Calculated properties

crystal	space group	case	theory	remark	result
zincblende zinc(II) selenide	-	Cr_Zn center, with the pure elements as reservoirs	HSE06	a hybrid suits this metal reservoir poorly; not checked against measurements	E_form (EF at midgap) 0.76 eV; defect charge state q (EF at midgap) 0.00 e; formation energy at the VBM for charge state +1 0.27 eV; formation energy at the VBM for charge state 0 0.76 eV; formation energy at the VBM for charge state -1 2.90 eV
rutile stannic oxide	-	Ce_Sn center, with the pure elements as reservoirs	HSE06	a hybrid suits this metal reservoir poorly; not checked against measurements	E_form (EF at midgap) -4.79 eV; defect charge state q (EF at midgap) 0.00 e; formation energy at the VBM for charge state 0 -4.79 eV
cubic Al1 As4 In3	P-43m	C_i center, an ordered alloy, with the pure elements as reservoirs	rev-vdW-DF2 with HSE06 band edges	a lower state may be missing; not checked against measurements	E_form (EF at midgap) 4.33 eV; defect charge state q (EF at midgap) 1 e
zincblende aluminium phosphide	F-43m	Fe_i center, with the pure elements as reservoirs	r2SCAN with HSE06 band edges	a lower state may be missing; not checked against measurements	E_form (EF at midgap) 1.78 eV; defect charge state q (EF at midgap) 1 e
ferroelectric lithium tantalate	R3c	Sn_Ta center, with the pure elements as reservoirs	rev-vdW-DF2 with HSE06 band edges	not checked against measurements	E_form (EF at midgap) 5.29 eV; defect charge state q (EF at midgap) -1 e
tetragonal HfO2 (hafnia)	P42/nmc	Er_Hf center, with the pure elements as reservoirs	r2SCAN with HSE06 band edges	the guest's 4f shell is frozen; not checked against measurements	E_form (EF at midgap) 0.39 eV; defect charge state q (EF at midgap) -1 e
tetragonal ZrSiO4 (zirconium orthosilicate)	I41/amd	As_O center, with the pure elements as reservoirs	HSE06	not checked against measurements	E_form (EF at midgap) 9.33 eV; defect charge state q (EF at midgap) 1 e; formation energy at the VBM for charge state +3 0.53 eV; formation energy at the VBM for charge state +1 6.11 eV; formation energy at the VBM for charge state 0 9.47 eV; formation energy at the VBM for charge state -1 13.63 eV
2H-molybdenum disulphide	P63/mmc	Mn_i center, with the pure elements as reservoirs	rev-vdW-DF2 with HSE06 band edges	a lower state may be missing; not checked against measurements	E_form (EF at midgap) 1.43 eV; defect charge state q (EF at midgap) 2 e
monoclinic As2Se3 (arsenic selenide)	C2/m	Cr_i center, in the growth that favours it most, with chemical potentials relative to the elements of -1.87 eV for Cr	r2SCAN+rVV10 with HSE06 band edges	a lower state may be missing; not checked against measurements	E_form (EF at midgap) 1.85 eV
tetragonal ZrO2 (zirconium dioxide)	P42/nmc	F_i center, with the pure elements as reservoirs	r2SCAN with HSE06 band edges	a lower state may be missing; not checked against measurements	E_form (EF at midgap) -1.48 eV; defect charge state q (EF at midgap) -1 e
beta-Ga2O3	C2/m	interstitial K, with the pure elements as reservoirs	r2SCAN with HSE06 band edges	a lower state may be missing; not checked against measurements	E_form (EF at midgap) 2.98 eV; defect charge state q (EF at midgap) 1 e
4H-silicon carbide	P63mc	Sb_Si center, on the 2b site with 4 C neighbours at a mean 1.89 Å, with the pure elements as reservoirs	rev-vdW-DF2 with HSE06 band edges	not checked against measurements	E_form (EF at midgap) 3.79 eV; defect charge state q (EF at midgap) 1 e
bixbyite In2O3	Ia-3	Ru on In's site, on the 8a site with 6 O neighbours at a mean 2.18 Å, with the pure elements as reservoirs	r2SCAN with HSE06 band edges	not checked against measurements	E_form (EF at midgap) 0.90 eV; defect charge state q (EF at midgap) 2 e
2H-MoSe2	P63/mmc	interstitial O, with the pure elements as reservoirs	rev-vdW-DF2 with HSE06 band edges	a lower state may be missing; not checked against measurements	E_form (EF at midgap) -0.13 eV; defect charge state q (EF at midgap) 0.00 e
α-TeO2	P41212	As on Te's site, with the pure elements as reservoirs	rev-vdW-DF2 with HSE06 band edges	not checked against measurements	E_form (EF at midgap) -0.12 eV; defect charge state q (EF at midgap) -1 e
monoclinic Al3 N4 Y1	Cm	H_i center, an ordered alloy, with the pure elements as reservoirs	HSE06	a lower state may be missing; not checked against measurements	E_form (EF at midgap) -0.67 eV; defect charge state q (EF at midgap) 1 e; formation energy at the VBM for charge state +1 -2.54 eV; formation energy at the VBM for charge state -1 3.48 eV
monoclinic arsenic tritelluride	-	Hf_As center, on the 4i site with 6 Te neighbours at a mean 2.87 Å, with the pure elements as reservoirs	HSE06	a hybrid suits this metal reservoir poorly; not checked against measurements	E_form (EF at midgap) -2.71 eV; defect charge state q (EF at midgap) 1 e; formation energy at the VBM for charge state +1 -3.09 eV
wurtzite InN	P63mc	interstitial H, with the pure elements as reservoirs	rev-vdW-DF2 with HSE06 band edges	an unsure finite-size correction; not checked against measurements	E_form (EF at midgap) -0.41 eV; defect charge state q (EF at midgap) 1 e
rocksalt magnesia	-	vanadium-for-magnesium substitution, with the pure elements as reservoirs	rev-vdW-DF2 with HSE06 band edges	not checked against measurements	E_form (EF at midgap) 1.74 eV; defect charge state q (EF at midgap) 1 e
monoclinic WO3 (tungsten(VI) oxide)	P21/c	Na_i center, with the pure elements as reservoirs	rev-vdW-DF2 with HSE06 band edges	a lower state may be missing; not checked against measurements	E_form (EF at midgap) -3.63 eV; defect charge state q (EF at midgap) 1 e
cubic Y2O3	Ia-3	Cd on Y's site, on the 8a site with 6 O neighbours at a mean 2.28 Å, with the pure elements as reservoirs	HSE06	a hybrid suits this metal reservoir poorly; not checked against measurements	E_form (EF at midgap) 6.93 eV; defect charge state q (EF at midgap) -1 e; formation energy at the VBM for charge state -1 9.76 eV; formation energy at the VBM for charge state -3 20.57 eV
tetragonal Ge1 Si3	P-4m2	Mo_i center, an ordered alloy, with the pure elements as reservoirs	rev-vdW-DF2 with HSE06 band edges	a lower state may be missing; not checked against measurements	E_form (EF at midgap) 2.49 eV; defect charge state q (EF at midgap) 0.00 e
2H-tungsten disulphide	P63/mmc	I_S center, with the pure elements as reservoirs	HSE06	not checked against measurements	E_form (EF at midgap) 2.81 eV; defect charge state q (EF at midgap) 1 e; formation energy at the VBM for charge state +1 2.02 eV; formation energy at the VBM for charge state 0 3.18 eV; formation energy at the VBM for charge state -1 4.74 eV
YAG (yttrium aluminum garnet)	Ia-3d	Ti_i center, with the pure elements as reservoirs	rev-vdW-DF2 with HSE06 band edges	a lower state may be missing; an unsure finite-size correction; not checked against measurements	E_form (EF at midgap) 1.53 eV; defect charge state q (EF at midgap) 3 e